Calculated properties

r²SCAN run on Cd3GeS3Te (space group Amm2), on the lattice of Cd3SnS3Te finished: photon energy at which the absorption coefficient reaches 10 μm⁻¹ = 1.672 eV, reflectance at 589 nm = 39.64 %, refractive index n (λ = 589 nm) = 3.428, extinction coefficient κ (λ = 589 nm) = 1.763, refractive index n (λ = 193 nm) = 1.442, extinction coefficient κ (λ = 193 nm) = 1.537
HSE06+D3 run on SbNO2F6 (space group Cmmm) finished: photon energy at which the absorption coefficient reaches 10 μm⁻¹ = 8.368 eV, reflectance at 589 nm = 3.152 %, refractive index n (λ = 589 nm) = 1.432, extinction coefficient κ (λ = 589 nm) = 0.000, refractive index n (λ = 193 nm) = 1.610, extinction coefficient κ (λ = 193 nm) = 0.022
DD-r2SCANH run on Cs2SnCl4I2 (space group I4/mmm) finished: photon energy at which the absorption coefficient reaches 10 μm⁻¹ = 4.591 eV, reflectance at 589 nm = 8.034 %, refractive index n (λ = 589 nm) = 1.791, extinction coefficient κ (λ = 589 nm) = 0.000, refractive index n (λ = 193 nm) = 1.990, extinction coefficient κ (λ = 193 nm) = 0.041
HSE12s run on SrPb2Te3 (space group P-3m1), in the unit cell of SrCa2Te3 finished: photon energy at which the absorption coefficient reaches 10 μm⁻¹ = 2.251 eV, reflectance at 589 nm = 41.99 %, refractive index n (λ = 589 nm) = 4.671, extinction coefficient κ (λ = 589 nm) = 0.219, refractive index n (λ = 193 nm) = 0.868, extinction coefficient κ (λ = 193 nm) = 1.517
PBEsol run on HfZrMo4O16 (space group C2), +1% biaxial strain parallel to (001) finished: photon energy at which the absorption coefficient reaches 10 μm⁻¹ = 3.330 eV, refractive index n (λ = 589 nm) = 2.590, extinction coefficient κ (λ = 589 nm) = 0.000, refractive index n (λ = 193 nm) = 2.144
DD-PBE0 run on InAl5P2As4 (space group P3m1), -1.5% biaxial strain parallel to (0001), zero out-of-plane strain finished: photon energy at which the absorption coefficient reaches 10 μm⁻¹ = 3.238 eV, reflectance at 589 nm = 27.37 %, refractive index n (λ = 589 nm) = 3.194, extinction coefficient κ (λ = 589 nm) = 0.033, refractive index n (λ = 193 nm) = 1.727, extinction coefficient κ (λ = 193 nm) = 2.918
SCAN run on CaPb2O5 (space group P-1) finished: photon energy at which the absorption coefficient reaches 10 μm⁻¹ = 2.004 eV, reflectance at 589 nm = 20.01 %, refractive index n (λ = 589 nm) = 2.493, extinction coefficient κ (λ = 589 nm) = 0.516, refractive index n (λ = 193 nm) = 1.791, extinction coefficient κ (λ = 193 nm) = 0.682
HSE06 run on MgLi2SiSe4 (space group I-42m) finished: photon energy at which the absorption coefficient reaches 10 μm⁻¹ = 4.315 eV, reflectance at 589 nm = 14.41 %, refractive index n (λ = 589 nm) = 2.224, extinction coefficient κ (λ = 589 nm) = 0.000, refractive index n (λ = 193 nm) = 2.425, extinction coefficient κ (λ = 193 nm) = 1.317